DFT results

r2SCAN+rVV10 predicts that a Pb adatom on Nb(110) has a shortest distance to an Nb atom at the most stable adsorption site of 2.92 Å, an adatom height at the lowest-energy site, relative to the outermost atom of the clean surface of 2.38 Å, a q$_{Bader}$ at the most stable adsorption site of -0.23 e and an adatom spin moment magnitude (Hirshfeld) at the preferred adsorption site of 0.00 Bohr magnetons.